Calculated properties

compound & space group & case & method & substitutional energy [eV] \\
\hline
Al₈CuRh₂ & C2/m, No. 12 & aluminum-site silicon (13-fold site), 1 in 24 & DFT-r2SCAN & 0.37 \\
V7Mo & R-3m & Fe substituting for Mo, 1 in 4 & PET-OMat-S (machine-learned potential) & -0.39 \\